the strontium uranium nitride Sr2UN6 (P63/mmc) (temperature: 300) was studied in Boltzmann equation in PET-OMat, on a structure that the potential relaxed and DFT didn't, where its mean relative phonon linewidth at 300 K (BTE, machine-learning potential) equals 23.6 %.